Relaxed structures from a DFT study of C on N's site at the threading edge (a-type) dislocation in AlN (P63mc)

They can include metastable forms and reference structures, such as a clean host or a free molecule. Learned potentials proposed many of the starting structures, and made any amorphous part.

The defect in the perfect supercell (Al336CN335, charge -1), relaxed in r2SCAN:
672
Lattice="17.088 -18.8346 0 20.1949 18.8346 0 0 0 9.9566" pbc="T T T"
N 17.055 -17.021 1.902
N 15.523 -14.338 1.881
N 18.641 -14.347 1.874
N 21.76 -14.338 1.881
N 10.87 -11.657 1.885
N 13.976 -11.653 1.884
N 17.086 -11.656 1.882
N 20.197 -11.656 1.882
N 23.307 -11.653 1.884
N 9.319 -8.968 1.885
N 12.425 -8.966 1.885
N 15.533 -8.966 1.885
N 18.641 -8.967 1.885
N 21.749 -8.966 1.885
N 24.858 -8.965 1.886
N 7.767 -6.279 1.885
N 10.874 -6.277 1.885
N 13.981 -6.277 1.886
N 17.088 -6.277 1.886
N 20.195 -6.277 1.886
N 23.302 -6.277 1.886
N 26.409 -6.277 1.886
N 29.516 -6.278 1.886
N 6.215 -3.59 1.882
N 9.322 -3.588 1.884
N 12.428 -3.587 1.886
N 15.535 -3.587 1.886
N 18.642 -3.587 1.887
N 21.748 -3.587 1.887
N 24.855 -3.587 1.887
N 27.961 -3.587 1.886
N 31.068 -3.588 1.885
N 1.553 -0.935 1.902
N 4.662 -0.898 1.874
N 7.77 -0.896 1.882
N 10.876 -0.897 1.885
N 13.982 -0.897 1.886
N 17.088 -0.897 1.887
N 20.195 -0.897 1.887
N 23.301 -0.897 1.887
N 26.407 -0.897 1.886
N 29.513 -0.897 1.885
N 32.619 -0.897 1.882
N 35.727 -0.898 1.874
N 3.14 1.813 1.902
N 6.229 1.798 1.881
N 9.329 1.796 1.884
N 12.432 1.794 1.886
N 15.536 1.793 1.887
N 18.642 1.793 1.887
N 21.747 1.793 1.887
N 24.853 1.793 1.887
N 27.958 1.794 1.886
N 31.061 1.795 1.884
N 34.16 1.798 1.881
N 7.775 4.489 1.884
N 10.879 4.486 1.885
N 13.983 4.484 1.887
N 17.089 4.483 1.887
N 20.194 4.483 1.887
N 23.3 4.483 1.887
N 26.406 4.484 1.886
N 29.511 4.485 1.885
N 32.615 4.489 1.884
N 9.325 7.178 1.885
N 12.43 7.176 1.886
N 15.535 7.174 1.887
N 18.641 7.172 1.887
N 21.748 7.172 1.886
N 24.854 7.173 1.886
N 27.96 7.175 1.886
N 10.876 9.867 1.886
N 13.981 9.865 1.886
N 17.087 9.862 1.886
N 20.194 9.861 1.885
N 23.301 9.861 1.885
N 26.409 9.863 1.885
N 18.639 12.549 1.884
N 21.748 12.548 1.884
N 24.857 12.549 1.884
N 15.534 12.555 1.885
N 17.086 15.244 1.882
N 20.19 15.231 1.881
N 23.306 15.232 1.881
Al 1.553 0.897 2.393
Al 13.98 -15.246 2.47
Al 17.083 -15.242 2.466
Al 20.2 -15.242 2.466
Al 12.427 -12.556 2.473
Al 15.532 -12.555 2.472
Al 18.641 -12.562 2.467
Al 21.751 -12.555 2.472
Al 10.873 -9.865 2.474
Al 13.98 -9.864 2.474
Al 17.088 -9.868 2.473
Al 20.195 -9.868 2.473
Al 23.303 -9.865 2.474
Al 26.409 -9.865 2.475
Al 9.319 -7.174 2.474
Al 12.426 -7.174 2.475
Al 15.534 -7.176 2.475
Al 18.641 -7.177 2.475
Al 21.748 -7.176 2.475
Al 24.856 -7.174 2.475
Al 27.963 -7.174 2.475
Al 4.66 -4.487 2.472
Al 7.764 -4.482 2.473
Al 10.872 -4.483 2.474
Al 13.98 -4.485 2.475
Al 17.087 -4.485 2.476
Al 20.195 -4.486 2.476
Al 23.302 -4.485 2.476
Al 26.41 -4.484 2.476
Al 29.517 -4.483 2.475
Al 3.108 -1.8 2.466
Al 6.208 -1.79 2.467
Al 9.318 -1.792 2.473
Al 12.426 -1.794 2.475
Al 15.534 -1.794 2.476
Al 18.641 -1.795 2.476
Al 21.748 -1.795 2.476
Al 24.856 -1.794 2.476
Al 27.963 -1.793 2.475
Al 31.072 -1.792 2.473
Al 34.181 -1.791 2.467
Al 4.666 0.899 2.466
Al 7.769 0.898 2.472
Al 10.875 0.897 2.475
Al 13.981 0.896 2.476
Al 17.088 0.896 2.476
Al 20.195 0.896 2.477
Al 23.301 0.896 2.476
Al 26.408 0.897 2.476
Al 29.515 0.897 2.475
Al 32.62 0.898 2.472
Al 35.723 0.899 2.466
Al 6.214 3.588 2.47
Al 9.321 3.588 2.474
Al 12.428 3.587 2.475
Al 15.535 3.587 2.476
Al 18.641 3.587 2.476
Al 21.748 3.587 2.476
Al 24.855 3.587 2.476
Al 27.962 3.587 2.475
Al 31.068 3.588 2.474
Al 7.768 6.279 2.474
Al 10.875 6.279 2.475
Al 13.981 6.278 2.476
Al 17.088 6.278 2.476
Al 20.195 6.277 2.476
Al 23.302 6.278 2.476
Al 26.408 6.278 2.475
Al 29.515 6.278 2.475
Al 12.428 8.97 2.475
Al 15.534 8.968 2.476
Al 18.641 8.968 2.475
Al 21.748 8.968 2.475
Al 24.855 8.968 2.475
Al 27.962 8.969 2.475
Al 13.982 11.661 2.475
Al 17.088 11.659 2.474
Al 20.195 11.659 2.474
Al 23.302 11.659 2.474
Al 26.409 11.659 2.474
Al 18.641 14.348 2.472
Al 21.748 14.35 2.47
Al 15.537 14.352 2.473
Al 20.193 17.035 2.466
N 1.553 0.897 4.325
N 13.977 -15.245 4.37
N 17.086 -15.233 4.363
N 20.197 -15.232 4.363
N 12.425 -12.554 4.373
N 15.531 -12.55 4.372
N 18.641 -12.551 4.369
N 21.752 -12.55 4.372
N 10.873 -9.864 4.374
N 13.979 -9.862 4.374
N 17.087 -9.863 4.373
N 20.196 -9.863 4.373
N 23.304 -9.862 4.374
N 26.41 -9.864 4.375
N 9.32 -7.175 4.374
N 12.427 -7.173 4.375
N 15.534 -7.173 4.375
N 18.641 -7.174 4.375
N 21.749 -7.173 4.375
N 24.856 -7.173 4.375
N 27.963 -7.174 4.375
N 4.663 -4.49 4.372
N 7.768 -4.486 4.373
N 10.874 -4.484 4.374
N 13.981 -4.484 4.375
N 17.088 -4.484 4.376
N 20.195 -4.484 4.376
N 23.302 -4.484 4.376
N 26.408 -4.484 4.375
N 29.515 -4.484 4.375
N 3.118 -1.802 4.363
N 6.218 -1.796 4.369
N 9.323 -1.794 4.373
N 12.429 -1.794 4.375
N 15.535 -1.794 4.376
N 18.641 -1.794 4.376
N 21.748 -1.794 4.376
N 24.854 -1.794 4.376
N 27.961 -1.794 4.375
N 31.066 -1.794 4.373
N 34.172 -1.796 4.369
N 4.673 0.892 4.363
N 7.774 0.897 4.372
N 10.878 0.897 4.374
N 13.983 0.897 4.376
N 17.089 0.896 4.376
N 20.195 0.896 4.376
N 23.301 0.896 4.376
N 26.406 0.896 4.376
N 29.512 0.897 4.374
N 32.616 0.897 4.372
N 35.716 0.892 4.363
N 6.218 3.59 4.37
N 9.325 3.589 4.373
N 12.43 3.588 4.375
N 15.536 3.587 4.376
N 18.642 3.586 4.376
N 21.748 3.586 4.376
N 24.854 3.586 4.376
N 27.96 3.587 4.375
N 31.065 3.589 4.373
N 7.77 6.281 4.373
N 10.876 6.279 4.375
N 13.982 6.278 4.376
N 17.088 6.277 4.376
N 20.194 6.276 4.376
N 23.301 6.276 4.376
N 26.407 6.277 4.375
N 29.513 6.279 4.375
N 12.428 8.969 4.375
N 15.534 8.967 4.375
N 18.641 8.966 4.375
N 21.748 8.966 4.375
N 24.855 8.966 4.375
N 27.962 8.968 4.375
N 13.981 11.659 4.375
N 17.086 11.656 4.374
N 20.194 11.655 4.373
N 23.302 11.656 4.373
N 26.41 11.657 4.374
N 15.533 14.349 4.373
N 18.638 14.345 4.372
N 21.748 14.346 4.37
N 20.183 17.032 4.363
Al 17.092 -17.043 4.928
Al 1.553 -0.892 4.928
Al 3.102 1.792 4.928
Al 15.536 -14.351 4.96
Al 18.641 -14.353 4.96
Al 21.746 -14.351 4.96
Al 10.874 -11.659 4.963
Al 13.981 -11.659 4.962
Al 17.088 -11.662 4.961
Al 20.194 -11.662 4.961
Al 23.302 -11.66 4.963
Al 9.32 -8.968 4.964
Al 12.427 -8.968 4.964
Al 15.534 -8.97 4.963
Al 18.641 -8.971 4.963
Al 21.748 -8.97 4.963
Al 24.856 -8.969 4.964
Al 7.766 -6.277 4.963
Al 10.873 -6.277 4.964
Al 13.98 -6.279 4.964
Al 17.088 -6.28 4.964
Al 20.194 -6.28 4.964
Al 23.302 -6.279 4.965
Al 26.41 -6.278 4.965
Al 29.517 -6.277 4.964
Al 6.211 -3.585 4.961
Al 9.318 -3.586 4.963
Al 12.426 -3.587 4.964
Al 15.534 -3.588 4.965
Al 18.641 -3.589 4.965
Al 21.748 -3.588 4.965
Al 24.856 -3.588 4.965
Al 27.964 -3.587 4.964
Al 31.071 -3.586 4.963
Al 4.657 -0.895 4.96
Al 7.764 -0.896 4.961
Al 10.872 -0.897 4.963
Al 13.98 -0.897 4.965
Al 17.087 -0.898 4.965
Al 20.195 -0.898 4.966
Al 23.302 -0.898 4.965
Al 26.409 -0.897 4.965
Al 29.517 -0.897 4.963
Al 32.626 -0.896 4.961
Al 35.732 -0.895 4.96
Al 6.211 1.793 4.96
Al 9.32 1.794 4.963
Al 12.427 1.794 4.964
Al 15.534 1.793 4.965
Al 18.641 1.793 4.966
Al 21.748 1.793 4.966
Al 24.855 1.793 4.965
Al 27.962 1.794 4.964
Al 31.07 1.794 4.963
Al 34.178 1.793 4.96
Al 7.766 4.484 4.962
Al 10.874 4.484 4.964
Al 13.981 4.484 4.965
Al 17.088 4.484 4.965
Al 20.195 4.484 4.965
Al 23.302 4.484 4.965
Al 26.409 4.484 4.965
Al 29.516 4.484 4.964
Al 32.624 4.484 4.962
Al 9.321 7.175 4.964
Al 12.428 7.175 4.965
Al 15.534 7.175 4.965
Al 18.641 7.175 4.965
Al 21.748 7.175 4.965
Al 24.855 7.175 4.965
Al 27.962 7.175 4.964
Al 10.875 9.866 4.965
Al 13.982 9.867 4.965
Al 17.088 9.866 4.964
Al 20.195 9.866 4.964
Al 23.301 9.866 4.964
Al 26.408 9.866 4.964
Al 15.536 12.558 4.963
Al 18.642 12.557 4.963
Al 21.748 12.558 4.962
Al 24.855 12.557 4.963
Al 17.09 15.25 4.961
Al 20.195 15.25 4.96
Al 23.301 15.25 4.96
N 17.074 -17.033 6.814
N 1.553 -0.912 6.814
N 3.12 1.802 6.814
N 15.528 -14.345 6.857
N 18.641 -14.349 6.859
N 21.755 -14.344 6.857
N 10.871 -11.658 6.863
N 13.977 -11.656 6.862
N 17.087 -11.657 6.861
N 20.195 -11.657 6.861
N 23.306 -11.655 6.862
N 9.319 -8.968 6.864
N 12.426 -8.966 6.863
N 15.534 -8.967 6.863
N 18.641 -8.967 6.863
N 21.749 -8.967 6.863
N 24.857 -8.966 6.864
N 7.767 -6.279 6.863
N 10.874 -6.277 6.864
N 13.981 -6.277 6.864
N 17.088 -6.277 6.864
N 20.195 -6.277 6.864
N 23.302 -6.277 6.865
N 26.409 -6.277 6.864
N 29.516 -6.278 6.864
N 6.214 -3.588 6.861
N 9.321 -3.587 6.863
N 12.428 -3.587 6.864
N 15.535 -3.587 6.865
N 18.642 -3.587 6.865
N 21.748 -3.587 6.865
N 24.855 -3.587 6.865
N 27.962 -3.587 6.864
N 31.068 -3.588 6.863
N 4.661 -0.897 6.859
N 7.769 -0.897 6.861
N 10.876 -0.897 6.863
N 13.982 -0.897 6.865
N 17.088 -0.897 6.865
N 20.195 -0.897 6.865
N 23.301 -0.897 6.865
N 26.407 -0.897 6.865
N 29.514 -0.897 6.863
N 32.621 -0.897 6.861
N 35.729 -0.897 6.859
N 6.221 1.797 6.857
N 9.326 1.795 6.862
N 12.431 1.794 6.864
N 15.536 1.793 6.865
N 18.642 1.793 6.865
N 21.748 1.793 6.865
N 24.853 1.793 6.865
N 27.959 1.794 6.864
N 31.064 1.795 6.862
N 34.168 1.797 6.857
N 7.773 4.488 6.861
N 10.878 4.486 6.864
N 13.983 4.484 6.865
N 17.089 4.483 6.865
N 20.195 4.483 6.865
N 23.301 4.483 6.865
N 26.406 4.484 6.864
N 29.512 4.485 6.863
N 32.617 4.488 6.861
N 9.324 7.178 6.863
N 12.429 7.176 6.864
N 15.535 7.174 6.865
N 18.641 7.173 6.865
N 21.748 7.173 6.865
N 24.854 7.173 6.864
N 27.96 7.175 6.864
N 10.876 9.867 6.864
N 13.981 9.866 6.864
N 17.087 9.863 6.864
N 20.194 9.862 6.864
N 23.301 9.862 6.863
N 26.408 9.864 6.864
N 15.534 12.555 6.863
N 18.64 12.551 6.862
N 21.748 12.55 6.861
N 24.856 12.552 6.862
N 17.087 15.246 6.861
N 20.193 15.239 6.857
N 23.303 15.239 6.857
Al 17.087 -15.26 7.447
Al 20.195 -15.26 7.447
Al 13.982 -15.247 7.449
Al 3.094 -1.787 7.447
Al 4.649 0.905 7.447
Al 35.741 0.905 7.447
Al 6.213 3.587 7.449
Al 21.748 14.352 7.449
Al 20.207 17.047 7.447
Al 12.427 -12.556 7.451
Al 15.534 -12.559 7.45
Al 18.641 -12.564 7.452
Al 21.748 -12.559 7.45
Al 10.873 -9.865 7.453
Al 13.98 -9.866 7.452
Al 17.088 -9.869 7.452
Al 20.194 -9.869 7.452
Al 23.302 -9.866 7.452
Al 26.409 -9.865 7.453
Al 9.319 -7.174 7.453
Al 12.426 -7.174 7.453
Al 15.534 -7.176 7.453
Al 18.641 -7.177 7.453
Al 21.748 -7.177 7.453
Al 24.856 -7.175 7.454
Al 27.963 -7.174 7.454
Al 4.657 -4.483 7.45
Al 7.764 -4.482 7.452
Al 10.872 -4.483 7.453
Al 13.98 -4.485 7.454
Al 17.087 -4.486 7.454
Al 20.195 -4.486 7.454
Al 23.302 -4.485 7.454
Al 26.41 -4.484 7.454
Al 29.518 -4.483 7.453
Al 6.206 -1.789 7.452
Al 9.317 -1.792 7.452
Al 12.426 -1.794 7.453
Al 15.534 -1.795 7.454
Al 18.641 -1.795 7.455
Al 21.748 -1.795 7.455
Al 24.856 -1.794 7.454
Al 27.964 -1.793 7.454
Al 31.073 -1.792 7.452
Al 34.183 -1.79 7.452
Al 1.553 0.897 7.458
Al 7.765 0.899 7.45
Al 10.873 0.897 7.452
Al 13.981 0.897 7.454
Al 17.088 0.896 7.455
Al 20.195 0.896 7.455
Al 23.302 0.896 7.455
Al 26.409 0.897 7.454
Al 29.516 0.897 7.452
Al 32.625 0.899 7.45
Al 9.32 3.588 7.452
Al 12.427 3.587 7.453
Al 15.534 3.587 7.454
Al 18.641 3.587 7.455
Al 21.748 3.587 7.455
Al 24.855 3.587 7.454
Al 27.962 3.587 7.453
Al 31.069 3.588 7.451
Al 7.767 6.278 7.452
Al 10.874 6.278 7.453
Al 13.981 6.278 7.454
Al 17.088 6.278 7.454
Al 20.195 6.278 7.454
Al 23.302 6.278 7.454
Al 26.408 6.278 7.454
Al 29.515 6.278 7.453
Al 12.428 8.97 7.454
Al 15.535 8.969 7.454
Al 18.641 8.969 7.453
Al 21.748 8.969 7.453
Al 24.855 8.969 7.453
Al 27.962 8.969 7.453
Al 13.982 11.661 7.453
Al 17.089 11.66 7.452
Al 20.195 11.66 7.452
Al 23.301 11.66 7.451
Al 26.408 11.66 7.452
Al 15.538 14.353 7.452
Al 18.644 14.352 7.45
N 13.967 -15.239 9.348
N 17.062 -15.217 9.344
N 20.221 -15.217 9.344
N 18.641 -12.552 9.35
N 15.525 -12.542 9.349
N 21.758 -12.542 9.349
N 4.667 -4.499 9.349
N 3.12 -1.831 9.344
N 6.217 -1.795 9.35
N 34.173 -1.795 9.35
N 4.699 0.905 9.344
N 7.784 0.898 9.349
N 32.606 0.898 9.349
N 35.69 0.905 9.344
N 6.227 3.596 9.349
N 18.634 14.335 9.349
N 21.748 14.335 9.349
N 20.182 17.004 9.344
N 12.422 -12.551 9.351
N 10.872 -9.863 9.353
N 13.977 -9.859 9.352
N 17.087 -9.863 9.352
N 20.196 -9.862 9.352
N 23.305 -9.859 9.352
N 26.411 -9.863 9.353
N 9.32 -7.175 9.353
N 12.426 -7.172 9.353
N 15.534 -7.173 9.353
N 18.641 -7.173 9.353
N 21.749 -7.173 9.353
N 24.857 -7.172 9.353
N 27.963 -7.174 9.354
N 7.768 -4.486 9.351
N 10.874 -4.484 9.353
N 13.981 -4.484 9.353
N 17.088 -4.484 9.354
N 20.195 -4.484 9.354
N 23.302 -4.484 9.354
N 26.409 -4.483 9.354
N 29.515 -4.484 9.353
N 9.323 -1.794 9.351
N 12.429 -1.794 9.353
N 15.535 -1.794 9.354
N 18.642 -1.794 9.354
N 21.748 -1.794 9.354
N 24.854 -1.794 9.354
N 27.96 -1.794 9.353
N 31.066 -1.794 9.352
C 1.553 0.897 9.367
N 10.881 0.897 9.352
N 13.984 0.896 9.354
N 17.089 0.896 9.354
N 20.195 0.896 9.355
N 23.3 0.896 9.354
N 26.405 0.896 9.354
N 29.508 0.897 9.352
N 9.328 3.59 9.352
N 12.431 3.588 9.353
N 15.536 3.587 9.354
N 18.642 3.586 9.354
N 21.747 3.586 9.354
N 24.853 3.586 9.354
N 27.958 3.587 9.353
N 31.062 3.59 9.351
N 7.773 6.284 9.352
N 10.877 6.28 9.353
N 13.982 6.278 9.354
N 17.088 6.276 9.354
N 20.194 6.276 9.354
N 23.301 6.276 9.354
N 26.407 6.277 9.354
N 29.512 6.279 9.353
N 12.429 8.969 9.354
N 15.534 8.966 9.354
N 18.64 8.965 9.353
N 21.748 8.964 9.353
N 24.855 8.965 9.353
N 27.962 8.967 9.353
N 13.98 11.659 9.353
N 17.085 11.653 9.352
N 20.193 11.652 9.351
N 23.303 11.652 9.351
N 26.411 11.654 9.352
N 15.533 14.348 9.352
Al 17.084 -17.038 9.937
Al 18.641 -14.367 9.926
Al 15.527 -14.342 9.936
Al 21.756 -14.342 9.936
Al 10.872 -11.658 9.942
Al 13.978 -11.655 9.94
Al 17.088 -11.664 9.938
Al 20.195 -11.664 9.938
Al 23.305 -11.656 9.941
Al 9.319 -8.968 9.942
Al 12.426 -8.967 9.942
Al 15.534 -8.97 9.941
Al 18.641 -8.971 9.941
Al 21.748 -8.97 9.941
Al 24.857 -8.967 9.942
Al 7.765 -6.277 9.941
Al 10.872 -6.277 9.942
Al 13.98 -6.278 9.942
Al 17.088 -6.28 9.942
Al 20.194 -6.28 9.943
Al 23.302 -6.279 9.943
Al 26.41 -6.277 9.943
Al 29.517 -6.277 9.942
Al 6.209 -3.585 9.938
Al 9.318 -3.586 9.941
Al 12.426 -3.587 9.942
Al 15.534 -3.588 9.943
Al 18.641 -3.589 9.943
Al 21.748 -3.588 9.943
Al 24.856 -3.588 9.943
Al 27.964 -3.587 9.943
Al 31.072 -3.586 9.941
Al 1.553 -0.901 9.937
Al 4.645 -0.888 9.926
Al 7.763 -0.894 9.938
Al 10.872 -0.897 9.941
Al 13.98 -0.897 9.943
Al 17.087 -0.898 9.944
Al 20.195 -0.898 9.944
Al 23.302 -0.898 9.944
Al 26.409 -0.897 9.943
Al 29.517 -0.896 9.941
Al 32.627 -0.894 9.938
Al 35.744 -0.888 9.926
Al 3.111 1.796 9.937
Al 6.224 1.797 9.936
Al 9.325 1.795 9.941
Al 12.429 1.794 9.943
Al 15.535 1.793 9.943
Al 18.641 1.793 9.944
Al 21.748 1.793 9.944
Al 24.854 1.793 9.943
Al 27.96 1.794 9.942
Al 31.064 1.795 9.941
Al 34.165 1.797 9.936
Al 7.771 4.487 9.94
Al 10.876 4.485 9.942
Al 13.982 4.484 9.943
Al 17.088 4.484 9.944
Al 20.195 4.484 9.944
Al 23.301 4.484 9.944
Al 26.408 4.484 9.943
Al 29.514 4.485 9.942
Al 32.618 4.487 9.94
Al 9.322 7.177 9.942
Al 12.428 7.176 9.943
Al 15.534 7.174 9.943
Al 18.641 7.174 9.943
Al 21.748 7.174 9.943
Al 24.855 7.174 9.943
Al 27.961 7.175 9.942
Al 10.875 9.867 9.943
Al 13.982 9.867 9.943
Al 17.087 9.864 9.942
Al 20.194 9.864 9.942
Al 23.302 9.864 9.942
Al 26.409 9.864 9.942
Al 15.536 12.558 9.941
Al 18.64 12.552 9.941
Al 21.748 12.552 9.94
Al 24.856 12.552 9.94
Al 17.092 15.25 9.938
Al 20.192 15.237 9.936
Al 23.304 15.237 9.936
